1. MgSe<sub>8</sub>Zn<sub>7</sub> [F-43m], Si-on-Se substitution, an ordered alloy, on the 16e site with 4 Zn neighbours at a mean 2.47 Å: DD-RSH-CAM nearest-neighbour Si–Zn distance, charge state -1 2.36 Å, off-center displacement of Si (charge state -1) 0.09 Å, nearest-neighbour Si–Zn distance, charge state -2 2.32 Å, off-center displacement of Si (charge state -2) 0.02 Å